According to WC, GeO8TiZr2 (I-4) has a CBM effective mass of 2.20 m_0.
According to Stillinger-Weber (force field), CdHg3Se2Te2 (Pm) has a bulk modulus B0 of 47 GPa.
At the DFT-PBEsol level, CoMn2Ni (Pmmm) (biaxially strained by +0.75% in the (100) plane) shows a theoretical electronic band gap of 0.00 eV.
According to DFT-PBE, Ga4N5Y (Immm) has a theoretical Eg (direct) of 0.554 eV.